| Crystal | Symmetry | Case | Method | Remark | Result |
|---|---|---|---|---|---|
| Li4AgCl5 | R-3m, no. 166 | uniaxial [11-20] strain of +1% | PET-OMAD-S (machine-learned potential) | - | energy relative to the unstrained structure 0.233 meV atom⁻¹; uniaxial normal stress (compression negative) 0.431 GPa |
| Sr2Pb2ZrSnTi2O12 | I4mm, no. 107 | (110) plane strained biaxially by -2% | PBEsol | - | energy relative to the unstrained structure 10.14 meV atom⁻¹; average in-plane stress (σxx + σyy)/2 (tensile > 0) -6.338 GPa |
| tetragonal perovskite barium titanate | - | uniaxial [001] strain of -3% | vdW-DF-C09 | - | energy relative to the unstrained structure 5.825 meV atom⁻¹; uniaxial normal stress (compression negative) -5.740 GPa |
| α-cristobalite GeO2 | P41212 | +2% biaxial strain in the (001) plane, other dimensions held | PBE | - | energy relative to the unstrained structure 1.383 meV atom⁻¹; average in-plane stress (σxx + σyy)/2 (tensile > 0) 0.935 GPa |
| Al8P4Sb3As | R3m, no. 160 | (0001) plane strained biaxially by -4.5% | HSE06 | doubtful: it includes the strain energy of another functional's geometry | energy relative to the unstrained structure 57.26 meV atom⁻¹ |
| ZrTi3O8 | P2, no. 3 | uniaxially strained by +1.6% along [001], zero transverse strain | rigid-ion Morse (force field) | - | energy relative to the unstrained structure 3.462 meV atom⁻¹; uniaxial normal stress (compression negative) 6.260 GPa |
| Zr2Ti2CoPt | C2/m, no. 12 | (100) plane strained biaxially by +1% | EAM (force field) | - | energy relative to the unstrained structure 1.690 meV atom⁻¹; average in-plane stress (σxx + σyy)/2 (tensile > 0) 1.503 GPa |
| SrZrPt2Bi2 | R3m, no. 160 | (0001) plane strained biaxially by +1.5% | PET-MAD-S 1.6 (machine-learned potential) | - | energy relative to the unstrained structure 5.028 meV atom⁻¹; average in-plane stress (σxx + σyy)/2 (tensile > 0) 2.053 GPa |